- (101) surface of α-cristobalite SiO₂ with 4.9 Q³ silanols/nm², band of the rock of CH3 bonded to N (mixed with the antisymmetric deformation of CH3 bonded to N; the 2nd highest in wavenumber of 5 such; one mode per cell) at the reacting site after the step O-H* + SiMe2(NMe2)2 → O-SiMe(NMe2)2* + CH4, 1.6 nm² cell: rev-vdW-DF2 (remark: such values missed their lab check in r2SCAN+rVV10; the product may have lower forms) harmonic frequency ω 1252 cm^-1
- amorphous InGaZnO₄ (a-InGaZnO₄), Zn atom (neighbours O at 1.90, 1.97 and 2.03 Å; H at 1.78 Å; nearest metal Zn at 3.01 Å; 1.78 Å from the defect) at an O vacancy holding two H (charge +2; as one H on metal and a hydroxyl; the missing O was bonded to 3 In and 1 Zn; nearest metals In at 1.8 Å, Zn at 2.0 Å, In at 2.4 Å, In at 2.6 Å and Ga at 3.5 Å): r2SCAN ΔSCF (remark: not checked against measurements; a learned potential made the glass; includes a lasting rearrangement of the glass; without the cell's charged background, about 0.2 eV higher per unit of positive charge) core-electron binding energy shift ΔCEBE of Zn 2p from the Zn mean in the defect-free film 1.30 eV
- reaction Ru(cymene)(chd)* → Ru(chd)* + cymene* on Ru(0001) precovered with 10.1 H per nm², 1.59 nm² cell, chd: 1,3-cyclohexadiene, cymene: p-cymene: optB88-vdW//rev-vdW-DF2 (remark: the same calculation in rev-vdW-DF2 missed its lab check on clean surfaces' barriers; the search may have missed a lower arrangement of the layer; the path may rise further; only an estimate, as no saddle converged) activation barrier relative to the adsorbed reactant 0.95 eV